Computed values

Crystal	Theory	ΔE_ads for the last O atoms to adsorb [eV]	Adsorption energy averaged over all adsorbed O atoms [eV]
surface oxygen on a monolayer Pt film on Ru(0001) after 30 × 10⁻⁶ Torr·s of O₂ at 400 K	PET-MAD (a learned potential)	-0.79	-1.25
O on Rh(111) exposed to 300 L O₂ at 600 K	r²SCAN (VASP)	-1.06	-1.78